ordered SnS₁.₂₅Se₀.₇₅ (#8), (001) in-plane biaxial strain of -1.5%
functional: DFT-PBE
cell volume per atom: 25.6 Å³/atom

Y2CdSe4 (P3m1), at 1.5 GPa
functional: DFT-PBEsol
cell volume per atom: 31.7 Å³/atom